Calculated properties

At the RPBE//rev-vdW-DF2 level, the reaction RuOF4(g) + 2 CH3CH2OH(g) → Ru(s) + 2 CH3CHO(g) + 1/2 O2(g) + 4 HF(g) (remark: this method missed its lab check, putting depositions too far uphill) shows an electronic energy change of the reaction, ΔE of -0.68 eV, a free energy of reaction, ΔG_r, at 200 °C and a partial pressure of 1 bar for each gas of -3.35 eV, a free energy of reaction, ΔG_r, at 300 °C and a partial pressure of 1 bar for each gas of -3.85 eV and a free energy of reaction, ΔG_r, at 400 °C and a partial pressure of 1 bar for each gas of -4.35 eV.